[DFT-r2SCAN] FeMoV6 (#123), neutral missing Mo atom (Va(Mo)), supercell size: 32 atoms: density of states within about 0.4 eV of the Fermi level = 1.090 states/eV per atom
[DFT-r2SCAN] Al2GaP2Sb (#44), Se substitutional on Sb (Se(Sb)), 1/5 substitution: lattice constant a = 3.991 Å, lattice constant b = 3.995 Å, lattice constant c = 17.11 Å, mean distance from the doped site to its 4 nearest neighbours = 2.545 Å, change in volume per atom = -1.547 %
[rVV10] Br6Mn2Pb (#12), atomically thin sheet, 1 monolayer: magnetic moment = 1.11 μB per atom
[DFT-HSE06] ordered Ti2CGe0.5Sn0.5 (#187): density of states within about 0.2 eV of the Fermi level = 0.320 states/eV per atom
[WC] Ca4Pt3 (#166), (0001) slab, film thickness 7.9 Å: work function = 2.46 eV
[DFT-HSE06] ordered SrPtGa0.5Al0.5 (#72) (remark: doubtful: it includes the strain energy of another functional's geometry): formation energy = -0.90 eV per atom
[DFT-HSE06] NaMg2AlS4 (I-42m): volume = 22.8 Å³ per atom
[PBEsol+DMFT] Ni3PtSb4Sr2 (#115), neutral antisite Sb on the Ni sublattice (Sb(Ni)) (5-fold site), supercell size: 30 atoms: largest lasting moment of a d shell in the paramagnet = 0.171 μB, largest instantaneous moment of a d shell = 0.990 μB